tetragonal CsRbPdH₄ (P4̄n2, tetragonal) by SOGGA => average high-frequency dielectric constant 2.921, zero-frequency electronic refractive index (directional average) 1.709, refractive index difference ne − no 0.021
CaTlSeCl (R3m) by AK13 => average high-frequency dielectric constant 4.063, zero-frequency electronic refractive index (directional average) 2.016, refractive index difference ne − no -0.133
orthorhombic Ga₃AlPAs₃ (Pmm2, orthorhombic) by GGA-PBEsol (remark: doubtful) => average high-frequency dielectric constant 11.89, zero-frequency electronic refractive index (directional average) 3.449
tetragonal CdHgC₄N₄S₄ (I4̄, tetragonal) by GGA-PBEsol => average high-frequency dielectric constant 3.431, zero-frequency electronic refractive index (directional average) 1.852, refractive index difference ne − no -0.175 [expt.: refractive index = 1.9814 (single crystal, at 589.3 nm, in the basal plane, 293 K)]
Cs3AgAuI (I4/mmm) by GGA-PBEsol (remark: doubtful) => average high-frequency dielectric constant 5.562, zero-frequency electronic refractive index (directional average) 2.358
triclinic InB₄PSb₃As (P1, triclinic) by r²SCAN => average high-frequency dielectric constant 13.35, zero-frequency electronic refractive index (directional average) 3.653
orthorhombic ordered Ga₀.₂₅Al₀.₇₅N (Pmn2₁, orthorhombic) by GGA-PBEsol => average high-frequency dielectric constant 4.861, zero-frequency electronic refractive index (directional average) 2.205
Ba2SeS2 (C2/m) by GGA-PBEsol => average high-frequency dielectric constant 6.348, zero-frequency electronic refractive index (directional average) 2.520
Cd3AsBr3 (Pm) by GGA-PBEsol (remark: doubtful) => average high-frequency dielectric constant 5.423, zero-frequency electronic refractive index (directional average) 2.329
trigonal BaCa₂SrNb₂O₉ (P3̄m1, trigonal) by EV93 => average high-frequency dielectric constant 3.819, zero-frequency electronic refractive index (directional average) 1.954, refractive index difference ne − no -0.193
orthorhombic Cs₂CaI₃Cl (Immm, orthorhombic) by r2SCAN+D3(BJ) => average high-frequency dielectric constant 2.928, zero-frequency electronic refractive index (directional average) 1.711
tetragonal Cs₂Na₂OIBr (I4mm, tetragonal) by DFT-LDA => average high-frequency dielectric constant 3.384, zero-frequency electronic refractive index (directional average) 1.839, refractive index difference ne − no 0.129